Simulation summary

Ge3Hf5Si (space group P6_3/mcm, no. 193); DFT (r2SCAN); energy relative to competing phases: 38 meV per atom; density of states at the Fermi level: 0.38 per eV per atom
Ge3Ti4 (space group I-43d, no. 220); DFT (r2SCAN); energy relative to competing phases: 72 meV per atom; density of states at the Fermi level: 0.83 per eV per atom
Hf2KS4 (space group P2_1/m, no. 11); DFT (r2SCAN); energy relative to competing phases: -27 meV per atom; density of states at the Fermi level: 0.32 per eV per atom
Hf3O8Sn2 (space group P2_1/c, no. 14); DFT (r2SCAN); energy relative to competing phases: 25 meV per atom; atomisation energy per atom: 6.76 eV atom⁻¹
CdGe2Li4Se6Te (space group Cc, no. 9); DFT (r2SCAN); energy relative to competing phases: 12 meV per atom; atomisation energy per atom: 3.18 eV atom⁻¹
Li8PbBi2ZnO12 (space group P2); DFT (r2SCAN); energy relative to competing phases: 17 meV per atom
HfO4Sn (space group Cmmm, no. 65); DFT (r2SCAN); energy relative to competing phases: 26 meV per atom
B3HgSc2 (space group R-3m, no. 166); DFT (r2SCAN) (remark: with spin-orbit coupling); energy relative to competing phases: 41 meV per atom
Cs2HgSe (space group Fm-3m, no. 225); r2SCAN+rVV10 (remark: with spin-orbit coupling); energy relative to competing phases: 55 meV per atom
Zn4Be12PoSe15 (space group Cm); r2SCANh (remark: with spin-orbit coupling); energy relative to competing phases: 62 meV per atom
Ca7Mn8O48Si17 (space group P1, no. 1); r2SCAN+U; energy relative to competing phases: 70 meV per atom
Na8Au2Te5Cl30 (space group P-1); r2SCAN+rVV10 (remark: with spin-orbit coupling); energy relative to competing phases: 43 meV per atom
LaRu3Th2 (space group Pmmn, no. 59); DFT (r2SCAN) (remark: with spin-orbit coupling); energy relative to competing phases: 52 meV per atom
CdO6PbTe (space group P-31c, no. 163); DFT (r2SCAN); energy relative to competing phases: 20 meV per atom
Cu3Hf5In3Pt2Sn2 (space group R3m, no. 160); r2SCAN+rVV10; energy relative to competing phases: 34 meV per atom
CsMo30Sb12P24 (space group Pm); r2SCAN+rVV10; energy relative to competing phases: 48 meV per atom; density of states at the Fermi level: 0.52 per eV per atom
La3N8Ta3 (space group P2_1/c, no. 14); DFT (r2SCAN); energy relative to competing phases: -54 meV per atom
La11S8Se8 (space group C2, no. 5); DFT (r2SCAN); energy relative to competing phases: 28 meV per atom; density of states at the Fermi level: 0.33 per eV per atom
Y4Zr5W2C8 (space group C2/m); DFT (r2SCAN); energy relative to competing phases: 76 meV per atom; density of states at the Fermi level: 0.37 per eV per atom
ScInTe2 (space group R-3m); DFT (r2SCAN); energy relative to competing phases: 25 meV per atom; density of states at the Fermi level: 0.10 per eV per atom
Au2B4Ti3 (space group P-3m1, no. 164); DFT (r2SCAN); energy relative to competing phases: 76 meV per atom; density of states at the Fermi level: 0.34 per eV per atom
In2W2Mo3O10 (space group P-1); DFT (r2SCAN) (remark: with spin-orbit coupling); energy relative to competing phases: 123 meV per atom
BCa2HN2 (space group Pnma, no. 62); DFT (r2SCAN); energy relative to competing phases: -17 meV per atom; atomisation energy per atom: 4.92 eV atom⁻¹
HgPt4Te3 (space group P6_3/mmc, no. 194); DFT (r2SCAN) (remark: with spin-orbit coupling); energy relative to competing phases: 83 meV per atom